Calculated properties

Task: estimate the r2SCAN result for Mo1 Ni8 (I4/mmm).
Answer: energy of formation 0.00 eV per atom

Q: What does r2SCAN+rVV10 give for Rb3 S6 Sm1 Tm2 (C2/m)?
A: The energy of formation is -2.17 eV per atom.

Q: What does r2SCAN give for Na3Li3In2F12 garnet?
A: The energy of formation is -3.00 eV per atom.

Task: estimate the r2SCAN result for As2 Rh1 Sc2 (P6_3/mmc).
Answer: energy of formation -1.26 eV per atom

Q: What does r2SCAN give for Ca1 Ir1 Ni1 Si2 (I-4m2)?
A: The energy of formation is -0.82 eV per atom.

Task: estimate the r2SCAN result for Al1 Cr1 Ti1 (Amm2).
Answer: energy of formation -0.16 eV per atom

Q: What does r2SCAN give for Ba1 Ge2 Pd1 (Pmmn)?
A: The energy of formation is -0.67 eV per atom.

Task: estimate the r2SCAN result for BaBi2B4O10 (P21/c).
Answer: energy of formation -2.39 eV per atom

Task: estimate the r2SCAN+U+rVV10 result for Cl6 Cs1 W1 (R-3).
Answer: energy of formation -1.37 eV per atom

Task: estimate the r2SCAN result for Co14 Fe1 Mn1 (Cmmm).
Answer: energy of formation -0.06 eV per atom

Q: What does r2SCAN+U give for Am1 Ba1 Mn2 O5 (P4/mmm)?
A: The energy of formation is -2.68 eV per atom.

Q: What does r2SCAN+rVV10 give for Ba1 Br6 Ca1 Rb2 (P2_1/c)?
A: The energy of formation is -2.23 eV per atom.

Task: estimate the r2SCAN result for As1 Be2 P1 Yb1 (P3m1).
Answer: energy of formation -0.82 eV per atom

Q: What does r2SCAN give for Ag2 Ca3 Ga2 (Pbcm)?
A: The energy of formation is -0.42 eV per atom.

Q: What does r2SCAN+rVV10 give for Sb2PoSe2 (R3m)?
A: The energy of formation is -0.21 eV per atom.

Q: What does r2SCAN give for Nb2Ru3Sn2 (R3m)?
A: The energy of formation is -0.38 eV per atom.

Task: estimate the r2SCAN+rVV10 result for Ba1 Pt1 S6 (P-1).
Answer: energy of formation -0.66 eV per atom

Q: What does r2SCAN give for Tc6PdPt (P-6m2)?
A: The energy of formation is -0.20 eV per atom.

Q: What does r2SCAN give for RbBaZn2F8 (I-4)?
A: The energy of formation is -2.79 eV per atom.

Q: What does r2SCAN give for Ge2 Ir2 Sr3 (Pbcm)?
A: The energy of formation is -0.63 eV per atom.

Q: What does r2SCAN+rVV10 give for TiP2S8 (P-4n2)?
A: The energy of formation is -0.57 eV per atom.

Q: What does r2SCAN give for Cl1 F4 Li1 Pu1 (C2/m)?
A: The energy of formation is -3.37 eV per atom.

Q: What does r2SCAN+rVV10 give for Sb2 Sc1 Y1 (Pmmn)?
A: The energy of formation is -1.25 eV per atom.

Q: What does r2SCAN give for Ni15 Sn4 Ti1 (P4/mmm)?
A: The energy of formation is -0.20 eV per atom.